DFT results

initially bare β-Si3N4(10-10), after adsorbing 9.1 H per nm² (1.32 nm² cell) was studied in r2SCAN+rVV10 (remark: a rebuilt layer, which a real surface needn't reach), where its mean Bader charge (added H bonded to 1 Si) equals -0.72 e and its mean H-Si bond length (added H bonded to 1 Si) equals 1.484 Å.

Within r2SCAN+rVV10, Si0.5Ge0.5(100)-p(2×2) buckled dimers + 0.8 O/nm² (adsorbed on the bare surface) (lateral cell area of 1.23 nm²) (remark: a rebuilt layer, which a real surface needn't reach; one random arrangement of the alloy) is found to have a mean Bader charge (added O bonded to 2 Si) of -1.69 e and a mean O-Si bond length (added O bonded to 2 Si) of 1.652 Å.

Within r2SCAN+rVV10, initially unpassivated rhodium (100) surface with hydrogen adsorbed to an areal density of 27.9 atoms/nm² (lateral cell area of 1.15 nm²) (remark: its electronic state is in doubt; r2SCAN+rVV10's magnetism here may be an artefact) is found to have a mean Bader charge (added H bonded to 2 Rh) of -0.05 e and a mean H-Rh bond length (added H bonded to 2 Rh) of 1.711 Å.

initially unpassivated copper (100) surface with fluorine adsorbed to an areal density of 15.8 atoms/nm² (lateral cell area of 1.01 nm²) was studied in r2SCAN+rVV10 (remark: a rebuilt layer, which a real surface needn't reach), where its mean Bader charge (added F bonded to 3 Cu, with at least one of those over 0.6 Å above it) equals -0.72 e and its mean F-Cu bond length (added F bonded to 3 Cu, with at least one of those over 0.6 Å above it) equals 2.040 Å.